DFT results

Task: estimate the ωB97M-V//ωB97X-D3(BJ) result for the gas-phase dissociation SiCl(NMe2)3⁺ → SiCl(NMe2)2⁺ + NMe2 (remark: not checked against measurements).
Answer: reaction energy for dissociation at 0 K 2.33 eV

Task: estimate the CCSD(T)//ωB97X-D3(BJ) result for the gas-phase dissociative electron attachment e⁻ + C6H5Cl → Ph + Cl⁻ (parent molecule: chlorobenzene) (remark: not checked against measurements).
Answer: Eth (thermochemical, 0 K) 0.59 eV

Q: What does DFT-PBEsol give for rutile TiO2 with 1 Mg for Ti and 2 Sb for Ti in 8 formula units (lowest arrangement found, stress-free, space group Imm2, the ideal rutile cell's axes a ≤ b, single domain at 0 K and fixed strain) (remark: the same calculation in r2SCAN+rVV10 missed its lab check; the cell is polar, so this may be a frozen ferroelectric's response; its symmetry isn't settled; undoped rutile TiO2 comes out much too soft)?
A: The large-signal permittivity along b over ±1 MV/cm is 116, the b-axis polarisation at 1 MV/cm relative to zero field is 10.17 μC/cm² and the ESD at 1 MV/cm along b is 3.36 J/cm³.

Task: estimate the DFT-r2SCAN result for substitutional Ru on the Ti site in amorphous Ti38B25N37 (averaged over sites) (remark: a learned potential made the glass).
Answer: q_Bader(Ru) 0.27 e, Bader atomic volume of Ru 15.2 Å3, magnetic moment of the ruthenium atom, m(Ru) 0.0 μB and shortest Ru–X distance (X = any atom) 2.05 Å

Task: estimate the transition-state theory on ωB97M-V//r2SCAN+rVV10 result for the reaction O-H* + AlMe3 → O-AlMe2* + CH4 (AlMe3 = trimethylaluminium) at a full inhibitor layer of acetic acid (bound by AcOH + OH* → C2H3O2* + H2O; 5.4 per nm²) on amorphous Al2O3 with 7.2 OH per nm² (1.11 nm² cell, gas at 10 Pa) (remark: not checked against measurements; from a constrained structure, not a true saddle; one patch of a glass that a learned potential made; the reference layer relaxed to a lower form; the slab has a lower form; with estimated vibrations).
Answer: log10 of net reaction events per site per second at 150 °C, disregarding competing reactions -1.7, log10 of net reaction events per site per second at 250 °C, disregarding competing reactions -0.7 and log10 of net reaction events per site per second at 350 °C, disregarding competing reactions -0.8

Task: estimate the r2SCAN+rVV10 result for Pca2₁ HfO2 with 3.12% Sn on the cation sites (at zero stress, one Hf31SnO64 SQS realization, spatially uniform switching, roles of polar and spacer layers exchanged) (remark: not checked against measurements).
Answer: activation barrier for ferroelectric switching 81.4 meV per formula unit, energy of the polarization-reversed state with respect to the starting state, for a fixed dopant arrangement -0.1 meV per formula unit and ½ΔP on switching, c-axis component 53.4 μC/cm²

Task: estimate the DFT-HSE06 result for Sn incorporated on the In sublattice paired with Li incorporated on the Zn sublattice in InGaZnO4 (indium gallium zinc oxide) (No. 10) (cation-ordered cell, minimum-energy defect configuration for every charge state) (remark: the pair may not be bound; not checked against measurements).
Answer: relaxation volume in charge state +1 with the Fermi level at the valence band maximum -0.6 Å3 and charge-state +1 relaxation volume, Fermi level pinned to the conduction band edge 3.1 Å3

Task: estimate the ωB97X-D3(BJ) result for the initial complex formed between AlH(CH3)2 and N2H4 in the gas phase before protolytic cleavage to Al(NH2NH)(CH3)2 and H2 (spin multiplicity 1).
Answer: aluminum–hydrogen distance for the bond that the reaction cleaves 1.62 Å, Al-H MBO (bond broken on reaction) 0.91, hydrogen–nitrogen distance for the bond that the reaction cleaves 1.02 Å, H-N MBO (bond broken on reaction) 0.97, Al–N separation for the bond created by the reaction 2.08 Å and Mayer bond order of the Al–N bond formed in the reaction 0.49

Task: estimate the HISS result for a regular Al–O bond near the a-Al2O3/bixbyite In2O3(001) interface (0.4 Å into the amorphous Al2O3 from interface 1, total charge 0, reaction: Al-O + H2 → Al-H + H-O) (remark: one path at one site in one model; the bonds that change differ from those named; not checked against measurements).
Answer: Ea (forward) 1.35 eV, energy of the transition state relative to the final state 0.17 eV and reaction energy (negative = exothermic) 1.18 eV

Task: estimate the harmonic transition-state theory on optB88-vdW//rev-vdW-DF2 result for the reaction Mo(PhEt)2* → Mo(PhEt)* + PhEt* on Mo(110) precovered with 9.1 H per nm² (1.75 nm² cell, PhEt: ethylbenzene) (remark: the same calculation in rev-vdW-DF2 missed its lab check on clean surfaces' barriers; the path may rise further; only an estimate, as no saddle converged; may be too fast, as any rise to the separated fragments isn't counted).
Answer: 200 °C forward rate constant, log10(k/s⁻¹) -0.1, 300 °C forward rate constant, log10(k/s⁻¹) 2.1 and 400 °C forward rate constant, log10(k/s⁻¹) 3.6

Q: What does DFT-HSE06 give for maldonite (Au2Bi) (crystal structure from r2SCAN)?
A: The G/A (ballistic) across (001) is 0.332 ×10¹⁵ S/m², the G/A (ballistic) across (110) is 0.346 ×10¹⁵ S/m² and the G/A (ballistic) across (111) is 0.343 ×10¹⁵ S/m².

Q: What does DFT-r2SCAN give for interstitial Ag in HfO2 (hafnium dioxide) (No. 29)?
A: The closest silver–oxygen distance, charge state +3 is 1.95 Å, the closest silver–oxygen distance, charge state +2 is 2.01 Å, the closest silver–oxygen distance, charge state +1 is 2.10 Å and the closest silver–oxygen distance, charge state -1 is 2.29 Å.

Q: What does HSE06 on r2SCAN+rVV10 geometries give for magnesium-doped ZrO2 in the polar Pca2_1 phase, Mg on 3.12% of cation sites with compensating V_O on 1.56% of O sites ((111) film, equibiaxial strain +2%, one SQS realization, cell contents Zr31MgO63) (remark: not checked against measurements)?
A: The calculated bandgap energy (counting any defect levels) is 5.15 eV.

Q: What does rev-vdW-DF2 give for CoH(PF3)2* → CoH(PF3)* + PF3* on Co(0001) (remark: an earlier saddle may be higher; the saddle is mainly another motion than the bond's breaking)?
A: The length of the breaking Co-F bond in the transition state is 2.15 Å, the imaginary frequency of the transition state (magnitude, rigid slab) is 20 cm-1, the net Bader charge of the adsorbate at the transition state is -0.40 e and the zero-point energy correction to the forward activation energy is -0.07 eV.

Task: estimate the ωB97X-D3(BJ) result for gaseous Ge(NMe2)4⁺ (doublet, cation of: tetrakis(dimethylamino)germane).
Answer: ZPE 9.014 eV

Task: estimate the r2SCAN+rVV10 result for one Al atom on a free-standing 1H-MoS2 sheet missing one complete MoS_6 trigonal prism (as adsorbed) (remark: this method missed its lab check).
Answer: perpendicular distance from the mid-plane of the sheet 0.00 Å